Computed values

Task: estimate the DFT (r2SCAN) result for tetragonal GaNiS2 (P-4m2, #115).
Answer: nearest-neighbour bond length d(Ni–S) 2.23 Å and nearest-neighbour bond length d(Ga–S) 2.30 Å

Task: estimate the DFT (r2SCAN) result for monoclinic Ga3Pt7 (C2/m, #12).
Answer: nearest-neighbour bond length d(Pt–Ga) 2.54 Å

Task: estimate the r2SCAN+U result for Ra2NiTaO6 (Fm-3m).
Answer: nearest-neighbour bond length d(Ta–O) 2.00 Å, nearest-neighbour bond length d(Ni–O) 2.11 Å and nearest-neighbour bond length d(Ra–O) 2.90 Å

Task: estimate the r2SCAN+rVV10 result for Hg2USe2 (C2/m).
Answer: shortest Hg–Hg bond length 2.88 Å and nearest-neighbour bond length d(U–Se) 2.89 Å

Q: What does DFT (r2SCAN) give for tetragonal InZrSc2 (I-4m2, #119)?
A: The nearest-neighbour bond length d(Sc–In) is 3.09 Å and the nearest-neighbour bond length d(Sc–Zr) is 3.09 Å.

Task: estimate the DFT (r2SCAN) result for rhombohedral CuIrRhBa (R3m, #160).
Answer: nearest-neighbour bond length d(Rh–Ir) 2.52 Å, nearest-neighbour bond length d(Ir–Cu) 2.55 Å and nearest-neighbour bond length d(Ba–Cu) 3.04 Å

Q: What does r2SCAN+rVV10 give for triclinic C8H3ClO3 (P-1, #2)?
A: The nearest-neighbour bond length d(C–H) is 1.08 Å, the nearest-neighbour bond length d(C–O) is 1.19 Å, the shortest C–C bond length is 1.38 Å and the nearest-neighbour bond length d(C–Cl) is 1.72 Å.

Q: What does DFT (r2SCAN) give for Zr2TaPd9 (P4/mmm)?
A: The shortest Pd–Pd bond length is 2.77 Å, the nearest-neighbour bond length d(Ta–Pd) is 2.77 Å and the nearest-neighbour bond length d(Zr–Pd) is 2.81 Å.